First-principles data

crystal, symmetry, case, method, remark, result
alpha-quartz SiO2, -, "Si-site B complexed with Si-site P, charge -1, spin 1/2, about C1 symmetry, nucleus: O with 1 P at 1.61 Å and 1 Si at 1.62 Å, 1.61 Å from the atom with the most spin, the lower in isotropic coupling's size of 2 such", r²SCAN on HSE06 geometries, this charge is never the stable one, quadrupole coupling eQVzz/h of ¹⁷O -7.63 MHz; net spin on the atom (in its Voronoi cell) 0.019 electrons
ordered Hf0.5Zr0.5O2, Pc, "native O interstitial complexed with a native O interstitial, polar orthorhombic phase, Hf and Zr in alternate (001) planes, charge -1, spin 1/2, about C1 symmetry, nucleus: O with 1 Zr at 2.06 Å and 2 Hf at 2.07 to 2.18 Å, 2.55 Å from the atom with the most spin", r²SCAN on HSE06 geometries, this charge is never the stable one, quadrupole coupling eQVzz/h of ¹⁷O 1.59 MHz; net spin on the atom (in its Voronoi cell) 0.030 electrons
monoclinic HfO2, P21/c, "Hf-site Cu, charge -2, spin 1/2, about C1 symmetry, nucleus: O with 1 Cu at 1.96 Å and 3 Hf at 2.12 to 2.23 Å, 1.96 Å from the atom with the most spin", r²SCAN on HSE06 geometries, -, quadrupole coupling eQVzz/h of ¹⁷O -1.48 MHz; net spin on the atom (in its Voronoi cell) 0.056 electrons
HfSiO4, I41/amd, "oxygen divacancy, charge -3, spin 1/2, about C1 symmetry, nucleus: O with 1 Si at 1.71 Å and 2 Hf at 2.08 to 2.17 Å, 3.76 Å from the atom with the most spin", DFT-HSE06, "the sign means little, as η is near 1", quadrupole coupling eQVzz/h of ¹⁷O 2.58 MHz; field-gradient asymmetry η 0.98
monoclinic Ga2O3, -, "O-site F complexed with O-site N, charge +1, spin 1/2, on the O site with 3 Ga at a mean 1.91 Å and the O site with 3 Ga at a mean 1.87 Å, about C1 symmetry, nucleus: O with 3 Ga at 1.80 to 1.97 Å, 2.88 Å from the atom with the most spin", r²SCAN on HSE06 geometries, -, quadrupole coupling eQVzz/h of ¹⁷O 5.96 MHz; net spin on the atom (in its Voronoi cell) 0.033 electrons
α-Al2O3, R-3c, "O-site N complexed with a vacant O site, charge 0, spin 1/2, about C1 symmetry, nucleus: O with 4 Al at 1.85 to 1.98 Å, 1.85 Å from the atom with the most spin", r²SCAN on HSE06 geometries, -, quadrupole coupling eQVzz/h of ¹⁷O 2.17 MHz; net spin on the atom (in its Voronoi cell) 0.023 electrons
InGaZnO4, P2/m, "Zn on Ga's site next to Zn on Ga's site, Ga and Zn ordered in rows, charge +1, spin 3/2, about Cs symmetry, nucleus: O with 2 Ga at 1.91 to 2.15 Å and 2 Zn at 1.98 to 2.01 Å, 4.32 Å from the atom with the most spin, mean of 2 alike", PBEsol on HSE06 geometries, "a mean over unlike nuclei or directions; the sign means little, as η is near 1", quadrupole coupling eQVzz/h of ¹⁷O -2.17 MHz
wurtzite ZnO, -, "Zn-site Co, charge 0, spin 3/2, about C3v symmetry, nucleus: O with 4 Zn at 1.97 to 1.98 Å, 3.22 Å from the atom with the most spin", r²SCAN on HSE06 geometries, -, quadrupole coupling eQVzz/h of ¹⁷O 0.07 MHz; net spin on the atom (in its Voronoi cell) 0.002 electrons